{"compound": "Ti2O2N", "space_group": "P-3m1, #164", "method": "r2SCAN+rVV10", "spectral width of the hyperbolic region [eV]": 0.00, "CIELAB chroma C*_ab": 36, "lightness L*": 42, "a* value": 34, "b* color value (+ yellow, − blue)": -13, "smallest principal value of ħω_p [eV]": 2.03}
{"compound": "NaBaCu2Sb2", "space_group": "P-3m1, #164", "method": "DFT-r2SCAN", "formation enthalpy [eV/atom]": -0.53}
{"compound": "Ba(N3)2", "space_group": "I4/mmm, #139", "method": "DFT-HSE06", "remark": "without LO-TO splitting", "highest phonon wavenumber at q = 0 (without LO–TO splitting) [cm^-1]": 2219}
{"compound": "zuktamrurite (FeP2)", "experiment": "formation enthalpy -42 kcal/mol (298 K)", "method": "r2SCAN+rVV10", "formation enthalpy [eV/atom]": -0.46}